First-principles data

non-crystalline InGaZnO₄, O atom (bonded to 2 Ga and 1 Zn; 3.57 Å from the defect) at interstitial H (charge -1; as a hydroxyl; nearest metals Ga at 2.4 Å, Ga at 2.6 Å, Zn at 2.9 Å, In at 2.9 Å and Zn at 3.0 Å) by r2SCAN (remark: not checked against measurements; a learned potential made the glass; it may ionize in a larger cell; metals trap two of the electrons, and in HSE06 such forms are almost never as stable as charge +1; includes a lasting rearrangement of the glass; without the cell's charged background, about 0.2 eV higher per unit of positive charge; with the core hole its sign may differ) => initial-state O 1s binding-energy shift (relative to its element's mean in the defect-free film) -0.10 eV, initial-state O 1s binding-energy shift (relative to the same atom without the defect) -0.21 eV
amorphous Ga-Zn-O with Ga:Zn = 1:2, O atom (bonded to 1 Ga and 2 Zn; 2.93 Å from the defect) at an O vacancy holding one H (charge -1; as H on metal; the missing O was bonded to 4 Zn; nearest metals Zn at 1.6 Å, Zn at 1.8 Å, Zn at 1.9 Å, Zn at 2.1 Å and Zn at 2.9 Å) by r2SCAN (remark: not checked against measurements; a learned potential made the glass; it may ionize in a larger cell; metals trap two of the electrons, and in HSE06 such forms are almost never as stable as charge +1; without the cell's charged background, about 0.2 eV higher per unit of positive charge; with the core hole its sign may differ) => initial-state O 1s binding-energy shift (relative to its element's mean in the defect-free film) -0.64 eV, initial-state O 1s binding-energy shift (relative to the same atom without the defect) -0.23 eV
In-Ga-Zn oxide (amorphous, 4:1:1 metal atomic ratio), O atom (bonded to 3 In and 1 Ga; 3.36 Å from the defect) at interstitial H (charge -1; as a hydroxyl; nearest metals In at 2.4 Å, In at 2.5 Å, In at 2.8 Å, In at 2.9 Å and In at 2.9 Å) by r2SCAN (remark: not checked against measurements; a learned potential made the glass; it may ionize in a larger cell; metals trap two of the electrons, and in HSE06 such forms are almost never as stable as charge +1; includes a lasting rearrangement of the glass; without the cell's charged background, about 0.2 eV higher per unit of positive charge; with the core hole its sign may differ) => initial-state O 1s binding-energy shift (relative to its element's mean in the defect-free film) 0.31 eV, initial-state O 1s binding-energy shift (relative to the same atom without the defect) 0.10 eV
amorphous Ga2O3, O atom (bonded to 3 Ga; 3.11 Å from the defect) at an O vacancy (charge 0; the missing O was bonded to 3 Ga; nearest metals Ga at 1.3 Å, Ga at 1.7 Å, Ga at 3.0 Å, Ga at 3.2 Å and Ga at 3.3 Å) by r2SCAN (remark: not checked against measurements; a learned potential made the glass; includes a lasting rearrangement of the glass; with the core hole its sign may differ) => initial-state O 1s binding-energy shift (relative to its element's mean in the defect-free film) 0.35 eV, initial-state O 1s binding-energy shift (relative to the same atom without the defect) -0.37 eV